With r2SCAN, we obtain for 2H-SiC (No. 186) a temperature coefficient of the conduction band edge at 300 K (fixed lattice) of -0.09 meV/K, a fixed-lattice zero-point renormalisation of the conduction band edge of -92 meV and a conduction band edge shift at 300 K (fixed lattice) of -103 meV.

Calculations on Fe3Al2Si3 (P-1) with r2SCAN yield a temperature coefficient of the conduction band edge at 300 K (fixed lattice) of -0.16 meV/K, a fixed-lattice zero-point renormalisation of the conduction band edge of -48 meV and a conduction band edge shift at 300 K (fixed lattice) of -74 meV.

Calculations on ordered Mg₀.₅Cd₀.₅Te (No. 156) with r2SCAN yield a slope of the VB edge energy vs. temperature at T = 300 K in a fixed cell of 0.29 meV/K, a shift of the valence band top due to zero-point vibrations in a fixed cell of 35 meV and a VBM renormalization at 300 K without thermal expansion of 105 meV.

With r2SCAN, we obtain for TeSe (P1) a slope of the VB edge energy vs. temperature at T = 300 K in a fixed cell of 0.05 meV/K, a shift of the valence band top due to zero-point vibrations in a fixed cell of 10 meV and a VBM renormalization at 300 K without thermal expansion of 20 meV.